Relaxed structures from a DFT study of interstitial O near the interface of amorphous HfO2 on amorphous InGaZn4O7

They can include metastable forms and reference structures, such as a clean host or a free molecule. Learned potentials proposed many of the starting structures, and made any amorphous part.

A periodic cell (Ga22Hf80In22O315Zn88, charge +2, net moment 2 μB), relaxed in HSE06:
527
Lattice="11 11 0 -11 11 0 0 0 26.5684" pbc="T T T"
O -6.623 8.685 0.066
O 4.269 8.764 0.354
O 0.203 7.281 0.611
O 2.967 17.503 0.606
O -0.045 18.213 0.552
O 3.047 6.515 0.673
Zn 2.206 8.331 0.85
In 1.224 13.719 0.79
In 1.49 2.516 0.866
O -4.276 9.003 0.91
O -1.383 9.516 0.917
Zn -0.098 10.955 0.86
O -1.328 20.548 0.863
O 1.685 10.127 0.999
Zn 0.126 21.825 1.021
Zn -3.677 7.156 1.114
O 6.644 9.05 1.101
Zn -3.711 18.173 1.117
O -4.84 5.593 1.294
Zn 3.173 11.347 1.345
O -4.849 16.577 1.301
O 1.429 4.507 1.438
Zn -8.152 8.394 1.358
O -9.148 9.996 1.395
O 5.115 11.214 1.415
Zn 5.927 12.98 1.395
O -5.827 11.063 1.494
Zn -5.253 12.928 1.475
O 1.234 15.635 1.476
In -3.123 10.575 1.599
In 7.96 10.577 1.552
Zn 4.245 5.449 1.865
Zn 4.38 16.977 1.946
O -0.166 1.633 1.978
O -0.292 12.648 1.955
Zn -7.688 11.057 2.132
O 7.791 12.591 2.06
Zn -0.854 7.977 2.211
Zn 4.998 9.401 2.162
Zn -0.805 18.963 2.197
O 2.51 12.893 2.304
O -3.372 12.513 2.371
Zn -5.507 9.198 2.493
O -8.422 12.823 2.508
O -5.932 14.531 2.487
O -2.125 4.212 2.635
O 5.302 14.366 2.562
Ga -1.731 2.452 2.668
Zn -4.121 4.447 2.705
O -2.194 15.123 2.71
Zn -4.171 15.422 2.731
O -2.574 7.269 2.795
O -6.78 7.815 2.786
Ga -1.816 13.364 2.807
O -2.542 18.216 2.756
O 5.046 7.471 3.123
Zn 1.39 5.167 3.205
Zn 1.462 16.231 3.251
O -3.933 9.955 3.565
Zn 0.95 12.79 3.624
O 3.42 16.46 3.637
Zn 0.868 1.729 3.734
O 3.354 5.499 3.705
O 0.073 6.48 3.708
O 6.06 7.278 3.733
O 7.597 10.3 3.707
In 3.657 14.162 3.68
O 0.088 17.521 3.718
In -7.402 14.138 3.847
O -0.664 9.157 3.935
O 4.277 10.112 3.867
O -6.953 10.484 3.937
O -0.735 20.178 3.914
In -1.995 5.707 4.145
In -1.965 16.671 4.144
Zn 8.255 8.553 4.304
O -1.184 1.87 4.409
O 1.601 3.507 4.41
Zn -2.814 8.656 4.446
Zn 5.892 11.124 4.374
Zn -5.202 11.217 4.386
O 1.688 14.485 4.375
Zn 9.461 10.94 4.497
O -1.047 12.818 4.482
Ga 3.679 18.136 4.491
O -3.941 4.835 4.634
O 2.254 8.208 4.599
O 2.208 19.355 4.639
Zn -0.874 10.904 4.726
O -3.962 15.845 4.652
Ga 0.422 7.92 4.806
Ga 0.405 18.991 4.803
Ga 2.879 9.933 5.039
O 1.454 11.277 4.987
O 4.961 12.959 4.953
O -6.002 13.055 5.002
Ga 3.344 6.717 5.13
O -9.565 11.383 5.09
Ga -8.22 10.061 5.157
Zn -4.644 14.321 5.542
Zn 6.257 14.322 5.468
O -2.754 7.17 5.67
O -5.953 7.407 5.667
O -2.774 18.166 5.656
Zn 0.9 4.552 5.927
O -1.046 4.902 5.883
Zn 0.998 15.616 5.909
O -1.006 15.908 5.871
O 4.894 7.224 5.951
Zn -1.53 2.989 6.064
Zn -4.526 6.112 6.082
O -2.091 10.358 6.116
Zn -1.431 14.002 6.118
Zn -4.497 17.075 6.195
O 8.997 10.589 6.305
O 6.042 10.795 6.36
O -4.966 10.851 6.353
O 2.241 16.982 6.426
O 2.268 5.894 6.451
O 0.075 7.845 6.597
Ga 1.248 12.295 6.567
O 0.036 18.918 6.59
Ga 1.215 1.306 6.664
Zn 4.665 12.218 6.741
O -3.224 13.379 6.729
Zn 5.322 8.948 6.819
Zn -5.663 8.987 6.775
O 3.402 9.653 6.797
Zn -6.331 12.255 6.787
O 7.683 13.421 6.75
O 0.356 2.891 6.945
O -7.619 9.663 6.872
Ga -3.302 11.468 6.946
O 0.46 13.914 6.888
O -5.679 15.426 6.935
O 5.33 15.485 6.877
Ga 7.637 11.525 7.029
In -1.594 6.535 7.337
In -1.56 17.565 7.322
Zn -0.792 9.518 7.385
O 2.858 12.169 7.425
Zn -0.786 20.568 7.381
O -8.127 12.241 7.478
Zn 3.67 16.233 7.5
O 0.166 11.241 7.638
Zn 3.721 5.179 7.689
Zn 1.855 18.459 7.687
O -10.614 11.127 7.807
Zn 1.686 7.357 7.886
O -3.385 5.499 7.996
O -3.4 16.51 7.984
O -4.662 8.321 8.354
O 6.319 8.297 8.394
Ga 2.662 10.421 8.421
In 6.556 14.628 8.419
Ga -8.384 10.432 8.473
O -5.713 12.977 8.514
O 5.246 12.972 8.47
In -4.411 14.619 8.461
Zn 0.628 3.848 8.729
O -0.194 5.64 8.698
O -3.285 11.221 8.748
Zn 0.652 14.867 8.688
O -0.314 16.566 8.716
O -1.596 8.35 8.757
O 1.44 9.058 8.819
O 7.649 11.25 8.819
O -1.618 19.37 8.755
O 3.398 6.833 8.936
O 2.601 15.104 8.929
O 3.529 17.831 8.879
O 1.548 19.949 8.912
O 2.585 4.098 8.992
Zn -7.659 13.302 9.231
Zn 3.317 13.311 9.185
Ga 0.25 11.902 9.375
Ga 0.285 0.886 9.497
Zn -6.386 8.336 9.464
Zn 4.595 8.296 9.507
In -4.282 6.435 9.612
O -6.813 10.224 9.601
O 4.167 10.196 9.585
Zn -5.258 11.481 9.628
In -4.261 17.436 9.644
Zn 5.695 11.519 9.663
O -0.301 2.553 9.818
In -3.286 9.308 9.796
In 7.686 9.323 9.824
O 2.034 11.711 9.809
O -0.305 13.567 9.771
O -8.928 11.718 9.898
O -5.664 15.88 10.031
O 5.359 15.859 10.03
In -0.044 8.967 10.345
In -0.061 19.9 10.291
Ga -0.699 5.936 10.441
O 10.129 10.829 10.385
O -0.886 10.881 10.351
Zn -2.734 12.331 10.418
O -3.625 14.108 10.416
O 7.367 14.117 10.404
Zn 8.213 12.339 10.474
In 3.318 16.466 10.468
Ga -0.721 16.89 10.455
In 3.297 5.457 10.554
O -2.548 6.12 10.843
O -4.931 7.969 10.854
O 6.036 7.958 10.882
O -2.567 17.092 10.878
O 0.553 7.125 11.046
O 4.086 13.044 11.015
O -4.07 10.954 11.094
O 6.875 10.958 11.13
O -6.91 13.08 11.059
O 0.502 18.092 11.097
Zn -5.42 14.323 11.386
Zn 5.574 14.32 11.368
O -2.044 8.859 11.485
In -7.667 10.943 11.542
In 3.306 10.959 11.52
O -2.08 19.846 11.493
Zn -2.568 4.274 11.618
Zn -2.56 15.245 11.646
O -0.566 4.558 11.679
Zn -0.211 13.596 11.734
O -0.569 15.524 11.7
Zn -0.234 2.625 11.781
O 1.57 9.786 11.927
O -9.407 9.78 11.959
O 2.283 4.575 12.148
O 3.705 6.897 12.102
O 2.306 15.576 12.082
O 3.717 17.885 12.085
Zn 2.059 7.945 12.187
Zn -1.598 10.625 12.23
Zn 9.426 10.598 12.237
Zn 2.057 18.932 12.173
O -1.913 12.6 12.281
O 9.086 12.586 12.291
Zn -8.243 13.632 12.422
Zn 2.77 13.651 12.403
Zn -2.692 7.377 12.539
Ga -5.828 7.933 12.561
Ga 5.155 7.941 12.605
O -6.28 9.718 12.587
O 4.679 9.725 12.591
Zn -2.696 18.368 12.554
Zn -4.634 10.781 12.941
O 1.016 1.828 12.985
Zn 6.343 10.779 12.97
O 1.028 12.825 12.969
Zn 0.538 5.444 13.087
Zn 0.54 16.45 13.07
O -5.856 15.013 13.18
O 5.147 15.003 13.163
O -4.451 7.029 13.419
O 6.548 7.029 13.435
O 3.73 11.948 13.44
O -2.813 4.104 13.546
O -7.264 11.924 13.46
O -2.818 15.1 13.565
Zn 3.483 16.117 13.614
Zn 3.477 5.076 13.682
Zn -9.954 10.852 13.696
Zn 1.028 10.87 13.704
O 1.381 7.12 13.789
O -4.455 12.615 13.776
O 6.547 12.621 13.787
O 1.393 18.113 13.792
O -1.442 6.659 13.876
O -0.807 9.979 13.868
Ga -2.727 13.271 13.851
Ga 8.274 13.276 13.854
O -1.438 17.652 13.882
O -0.805 20.97 13.885
Zn -4.505 5.082 13.97
Zn -4.506 16.085 13.982
Zn -0.258 8.131 14.337
O -3.838 9.595 14.291
O 7.15 9.596 14.306
Zn -0.251 19.121 14.336
O 2.957 3.174 14.428
O 2.961 14.202 14.412
O -0.079 4.266 14.644
Zn -6.924 10.255 14.618
Zn 4.06 10.269 14.605
O -0.071 15.268 14.643
O -6.487 8.207 14.744
O 4.513 8.199 14.729
Hf -6.187 13.226 14.69
Hf 4.812 13.24 14.675
O -8.815 9.728 14.908
O 2.176 9.732 14.894
Hf 1.128 2.687 14.992
Hf 1.139 13.696 14.976
O -1.701 12.526 15.176
O 9.305 12.539 15.182
Hf -1.718 5.273 15.357
Hf 2.571 7.718 15.426
Hf -2.263 10.336 15.371
Hf 8.739 10.335 15.376
Hf -1.715 16.265 15.36
O 3.115 16.761 15.433
Hf 2.575 18.717 15.435
O 3.085 5.758 15.472
Hf 6.51 7.849 15.533
Hf -4.5 7.853 15.528
O -3.733 5.903 15.609
O -10.031 11.858 15.606
O 0.976 11.869 15.608
O -3.729 16.898 15.619
O -6.225 11.689 16.027
O 4.767 11.691 16.013
O -5.909 14.769 16.046
O 5.114 14.773 16.035
O -2.527 8.354 16.111
O -2.523 19.351 16.108
O -2.799 3.779 16.238
O 0.643 7.957 16.166
O -2.8 14.77 16.236
O 0.642 18.967 16.17
O -0.75 10.011 16.612
O -3.457 11.464 16.56
O 7.537 11.478 16.55
O -0.763 21.016 16.634
O 1.818 3.315 16.821
O 1.823 14.316 16.809
Hf -9.697 10.282 16.869
Hf 1.308 10.285 16.87
O -5.606 6.577 17.025
O 5.388 6.574 17.022
O -5.125 9.107 17.018
O 5.88 9.109 17.016
Hf 3.383 4.621 17.139
O -1.173 6.044 17.142
Hf 3.388 15.622 17.096
O -1.17 17.041 17.141
O -8.102 8.773 17.206
O 2.904 8.764 17.194
Hf -2.262 13.075 17.211
Hf 8.735 13.081 17.216
Hf -4.404 4.731 17.37
Hf -4.406 15.713 17.371
Hf -0.918 8.061 17.451
Hf -0.914 19.055 17.463
Hf -5.148 11.07 17.672
Hf 5.848 11.077 17.657
O -0.75 3.522 18.071
O -9.064 11.703 18.087
O 1.938 11.702 18.094
O -0.757 14.518 18.064
Hf -6.526 7.938 18.193
Hf 4.484 7.935 18.185
O -0.849 1.053 18.302
O 2.993 6.226 18.341
O -0.851 12.04 18.295
O -3.763 13.84 18.315
O 7.253 13.871 18.332
O 2.97 17.218 18.285
Hf 0.909 2.308 18.519
Hf 0.905 13.313 18.511
O -6.114 15.258 18.509
O 4.882 15.267 18.487
O 0.316 9.409 18.646
O -3.314 5.814 18.75
O -3.325 16.79 18.73
O 0.304 20.42 18.66
O -2.244 8.675 18.927
O -2.262 19.673 18.917
O -6.269 9.887 18.975
O 4.712 9.895 18.953
O -3.516 11.267 19.025
O 7.494 11.291 19.011
O 2.327 3.804 19.221
Hf -1.449 5.097 19.185
O -5.913 12.494 19.224
O 5.088 12.499 19.205
O 2.316 14.8 19.216
Hf -1.465 16.102 19.178
O 0.338 6.883 19.378
O 0.322 17.898 19.361
Hf -1.638 10.617 19.571
Hf 9.367 10.613 19.559
O -5.341 7.442 19.833
O 5.655 7.472 19.852
Hf 1.871 16.7 20.04
Hf 1.879 5.689 20.08
Hf -6.815 14.227 20.098
Hf 4.185 14.239 20.075
Hf -3.324 7.69 20.292
Hf 7.668 7.743 20.328
Hf -3.803 12.985 20.293
Hf 7.208 12.991 20.296
O -2.354 3.639 20.392
Hf 1.049 8.754 20.365
O -2.371 14.644 20.365
Hf 1.069 19.77 20.365
O 0.639 2.007 20.532
Hf 4.327 10.983 20.533
O 0.615 13.01 20.522
O 2.762 7.585 20.641
O -8.598 10.309 20.577
O 2.382 10.296 20.606
Hf -6.641 10.976 20.563
O 2.792 18.592 20.564
O -0.048 4.685 20.741
O -0.071 15.694 20.726
O -2.023 12.136 20.834
O 8.981 12.124 20.848
O -1.992 6.406 20.914
O -2.03 17.422 20.934
O -0.125 10.339 21.06
O -5.102 14.411 21.109
O 5.899 14.415 21.1
O -0.115 21.351 21.064
O 3.587 5.015 21.2
O -7.67 12.664 21.203
O 3.314 12.671 21.167
O 3.59 16.034 21.153
O -2.623 9.52 21.313
O 8.363 9.523 21.277
O -4.835 11.534 21.436
O 6.144 11.519 21.417
Hf -0.983 2.731 21.568
Hf -1.015 13.754 21.559
Hf -6.296 7.415 21.654
Hf 4.691 7.413 21.67
Hf -9.417 11.703 21.844
Hf 1.565 11.726 21.828
O -6.253 9.456 21.895
O 4.675 9.477 21.898
O -0.036 7.979 22.1
O -0.058 19.021 22.09
O -4.256 7.987 22.165
O 6.682 8.057 22.217
O 1.424 5.968 22.345
O 1.412 16.995 22.284
Hf -0.745 5.889 22.418
Hf -0.745 16.914 22.42
O -5.265 5.91 22.644
O 5.767 5.912 22.639
Hf -4.358 10.049 22.689
Hf 6.501 10.11 22.746
O 7.845 13.533 22.677
O -3.11 13.569 22.66
Hf 9.842 9.903 22.831
O -0.158 1.182 22.946
Hf -1.072 9.878 22.876
O -0.155 12.2 22.941
Hf -4.443 15.083 22.945
Hf 6.563 15.106 22.935
O 1.774 3.338 23.025
O -9.315 9.751 23.034
O 1.812 14.322 22.969
O 1.501 9.762 23.081
Hf 3.001 15.775 23.103
O -0.69 3.949 23.195
Hf 3.01 4.744 23.158
O -0.662 14.975 23.187
O 3.561 18.318 23.34
O -2.695 5.537 23.41
O 3.59 7.339 23.375
Hf 1.563 7.726 23.483
O 8.235 10.919 23.534
O -2.702 16.525 23.46
Hf 1.523 18.747 23.475
O -2.687 10.911 23.55
O -6.354 14.517 23.628
O 4.648 14.543 23.614
O -2.115 8.301 23.844
O -8.67 12.047 23.804
O 2.349 12.016 23.791
O -2.217 19.34 23.814
Hf -3.856 7.111 24.102
Hf -3.877 18.093 24.084
O 5.672 11.536 24.222
O -5.26 11.654 24.248
Hf 0.553 13.556 24.429
Hf 0.559 2.497 24.483
O -4.89 8.939 24.489
O -0.055 17.755 24.5
O 0.037 6.77 24.572
O 5.802 8.788 24.625
Hf -3.227 12.531 24.635
Hf 7.775 12.556 24.628
O -0.223 20.708 24.714
Hf -6.947 12.928 24.84
Hf 3.994 13.009 24.828
O 2.453 16.739 24.823
Zn -1.847 4.184 24.878
O 2.568 5.777 24.891
O -0.256 9.757 24.862
O -3.821 14.596 24.937
O 7.205 14.632 24.935
Zn -1.853 15.174 24.871
Hf -9.153 10.46 25.021
O -1.46 2.128 25.107
Hf 1.753 10.519 25.056
O -1.459 13.182 25.082
O -5.376 6.186 25.243
O 5.617 6.133 25.26
O 2.221 8.487 25.296
O 2.125 19.426 25.297
Hf -7.078 7.208 25.437
Hf 4.055 7.31 25.476
O 2.396 2.96 25.619
O 2.402 13.975 25.61
Hf -1.168 19.17 25.65
O -0.012 4.159 25.741
Hf -1.135 8.129 25.687
O -7.327 11.08 25.742
O 3.617 11.166 25.828
O 0.013 15.146 25.772
O -2.759 6.996 25.945
O -2.858 18.123 25.939
O 0.815 0.921 26.043
Hf -5.424 10.24 26.03
Hf 5.536 10.284 26.026
O 0.738 12.055 25.985
O 7.301 11.305 26.218
Zn -5.042 15.431 26.228
Zn 5.943 15.471 26.221
Hf 1.155 5.644 26.344
O -3.67 11.406 26.297
O 5.154 13.661 26.301
O -5.909 13.667 26.374
Hf 1.089 16.76 26.365
